Computed values

IrNi2Ta [Cmcm, #63] by r²SCAN => minimum Ni–Ir interatomic distance 2.56 Å, minimum Ta–Ni interatomic distance 2.61 Å
Na2MgSnBr6 [R3] by r2SCAN+rVV10 => minimum Mg–Br interatomic distance 2.65 Å, minimum Na–Br interatomic distance 2.87 Å, minimum Sn–Br interatomic distance 2.91 Å
Hf2N3Zr2 [C2/m, #12] by r²SCAN => minimum Hf–N interatomic distance 2.21 Å, minimum Zr–N interatomic distance 2.25 Å
Br6CaRbV [P312, #149] by r2SCAN+U+rVV10 => minimum V–Br interatomic distance 2.56 Å, minimum Ca–Br interatomic distance 2.87 Å, minimum Rb–Br interatomic distance 3.36 Å